Calculated properties

HSE06+D3 predicts that a sheet of monoclinic Sb2AsSe2 (space group C2/m) (1 layer) has a calculated direct band gap of 1.368 eV.

HISS+SOC predicts that orthorhombic Ca2CdSb2 (space group Pnma) has a calculated direct band gap of 0.719 eV.